First-principles data

La1 N5 Ti1 Zr2 (P2₁) / DFT (r2SCAN) / volume: 13.2 Å³ per atom
Al1 Co4 Fe2 Ge1 (Amm2), nonmagnetic calculation / DFT (r2SCAN) / volume: 10.7 Å³ per atom